| formula | space group | case | theory | Sommerfeld coefficient γ (r2SCAN, SOC-corrected where applicable) [mJ/(mol K²)] |
|---|---|---|---|---|
| LiSc2O3 | Immm | spin-orbit: if heavy | r2SCAN with the coupling to phonons | 5.15 |
| intermetallic La₆YCd | R32 | spin-orbit: if heavy | r2SCAN with the coupling to phonons | 68.04 |
| lanthanum boride (LaB) | Cmcm | spin-orbit: if heavy | r2SCAN with the coupling to phonons | 5.77 |
| intermetallic LiInGa₂ | P4/mmm | spin-orbit: if heavy | r2SCAN with the coupling to phonons | 5.73 |
| scandium aluminum nitride (Sc₃AlN₂) | P6₃/mmc | - | r2SCAN with the coupling to phonons | 7.48 |
| titanium nitride (Ti₄N₃) | Cmmm | spin-orbit: if heavy | r2SCAN with the coupling to phonons | 12.49 |
| Ru₃Ti₃P₂S | P6̄ | spin-orbit: if heavy | r2SCAN with the coupling to phonons | 14.06 |
| YTc2Si | Cmcm | spin-orbit: if heavy | r2SCAN with the coupling to phonons | 6.33 |
| intermetallic Ca₂InGa | Fm3̄m | spin-orbit: if heavy | r2SCAN with the coupling to phonons | 7.13 |
| barium palladium sulfide (Ba₃Pd₂S) | Cmmm | spin-orbit: if heavy | r2SCAN with the coupling to phonons | 2.77 |
| zirconium niobium nitride (Zr₄NbN₂) | I4/mmm | spin-orbit: if heavy | r2SCAN with the coupling to phonons | 28.80 |
| intermetallic V₆CoGa | Pm3̄ | spin-orbit: if heavy | r2SCAN with the coupling to phonons | 53.45 |